When SnZrI5Cl (P1) is calculated with CAM-B3LYP (remark: doubtful: this method may have relaxed the cell to another structure than the given one), the calculated bandgap energy is 5.0 eV. We ran PBEsol on Y₆Zn₃AlGa₂ (#71) and found that its wavenumber of the lowest-lying optical phonon at the Brillouin zone centre (negative if imaginary) is 54.15 cm⁻¹. When NaLiSe (P4/nmm) is calculated with vdW-DF-cx, the Debye temperature from elastic wave velocities is 320.2 K. We ran PET-OMat-S (machine-learned potential) on HfPdCuGa2 (I-4m2) (remark: without LO-TO splitting) and found that its highest Γ-point phonon frequency is 277 cm⁻¹. When Ba₂AsP₇ (#1) is calculated with PET-OMAD-S (machine-learned potential), the modulus of rigidity (Hill average) is 15.43 GPa, the VRH Young's modulus is 38.73 GPa, the Poisson's ratio (Hill) is 0.255, the vL (polycrystal) is 3.530 km/s, the transverse acoustic velocity vT in polycrystalline form is 2.025 km/s and the Debye temperature from elastic wave velocities is 229.1 K. We ran SOGGA on SrCaPt2Ga2 (P-3m1) and found that its atomic volume is 21 Å3/atom. We ran HSE06 on RbIrSe₂ (#160) and found that its calculated bandgap energy is 2.0 eV. When CsAuSe₃ (#15) is calculated with vdW-DF-cx (remark: doubtful: it includes the strain energy of another functional's geometry), the formation energy from the elements is -0.5 eV/atom. When In₂Ga₅As₇ (#119) is calculated with PBEsol, the modulus of rigidity (Hill average) is 36.45 GPa, the VRH Young's modulus is 91.94 GPa, the elastic stiffness coefficient c11 is 118.8 GPa, the elastic stiffness coefficient c12 is 25.40 GPa, the elastic stiffness coefficient c13 is 47.45 GPa and the elastic stiffness coefficient c33 is 98.78 GPa. We ran HSE06 on Sn₃SiGe₄ (#8) (+3% uniaxial strain along [001]) and found that its atomic volume is 27 Å3/atom. In the lab, TiIr (phase not stated) shows a band gap of 0 eV (a metal, no gap). We ran HISS on TiIr (#63) and found that its calculated bandgap energy is 0.0 eV. When Li3MoO3F3 (R3) (-1% biaxial strain in the (0001) plane) is calculated with r2SCAN, the lattice strain perpendicular to the (0001) planes is 0.509 %. We ran r2SCAN on Pb₃CdTeS₃ (#47) (remark: doubtful: the cell and its end members may not have kept one structure) and found that its ΔE_mix vs. Pmmm Pb₃CdS₄ and Pmmm Pb₃CdTe₄ is 68.10 meV per atom. We ran r2SCAN+rVV10 on InAl₄SbAs₄ (#160) (+1% biaxial strain in the (11-20) plane) and found that its calculated minimum direct energy gap is 0.861 eV. When WMoIrCo (#47) (+1.2% biaxial strain in the (001) plane) is calculated with PBEsol, the wavenumber of the lowest-lying optical phonon at the Brillouin zone centre (negative if imaginary) is 122.0 cm⁻¹. We ran SG4 on Ti2VSi2Ge (Cmmm) and found that its formation energy from the elements is -0.6 eV/atom. When PtIn2 (Fm-3m) (+2.4% biaxial strain in the (111) plane) is calculated with HSE06 (remark: without LO-TO splitting), the highest Γ-point phonon frequency is 139 cm⁻¹. When CsLiTiF₆ (#149) is calculated with PBEsol, the wavenumber of the lowest-lying optical phonon at the Brillouin zone centre (negative if imaginary) is 48.62 cm⁻¹, the average ε∞ is 2.193, the n∞ (orientational average) is 1.481 and the refractive index difference ne − no is 0.004. When NbTi3Sb2P2 (P3m1) (-1.5% uniaxial strain along [0001]) is calculated with TASK, the density of states within about 0.2 eV of the Fermi energy is 0.375 states/eV per atom. We ran rVV10+U on MgCd2ZnTe4 (R3m) and found that its mh* (harmonic average over directions) is 0.183 m_0. We ran PBEsol on LiSbSe₂ (#166) and found that its calculated minimum direct energy gap is 0.539 eV. We ran WC on LiK2BiBr6 (R-3) (on the lattice of LiK2BiCl6) (remark: without LO-TO splitting) and found that its highest Γ-point phonon frequency is 336 cm⁻¹. We ran LDA on Ba₄SeS₂Te (#47) and found that its calculated bandgap energy is 1.7 eV. We ran LDA on AuPd (Pmmn) and found that its atomic volume is 15 Å3/atom.